Calculated properties

## intermetallic Mn4FeCo3 in P4/nmm
r²SCAN results
E_f: -0.21 eV atom⁻¹

## lithium yttrium sulfide Li5YS4 in R3m
r²SCAN results
E_f: -1.72 eV atom⁻¹